Calculated properties

compound & case & functional & remark & initial-state O 1s binding-energy shift (relative to its element's mean in the defect-free film) [eV] & initial-state O 1s binding-energy shift (relative to the same atom without the defect) [eV] \\
\hline
low-density amorphous InGaZnO$_4$ (5.24 g/cm³) & O atom (bonded to 1 In, 1 Ga and 1 Zn; to 1 In and 2 Ga without the defect; 2.10 Å from the defect) at an O vacancy holding one H (charge +1; as H on metal; the missing O was bonded to 1 Ga and 2 Zn; nearest metals Ga at 1.6 Å, Zn at 2.0 Å, Zn at 2.1 Å, Zn at 3.4 Å and Ga at 3.6 Å) & r2SCAN & not checked against measurements; a learned potential made the glass; without the cell's charged background, about 0.2 eV higher per unit of positive charge; with the core hole its sign may differ & -0.35 & 0.23 \\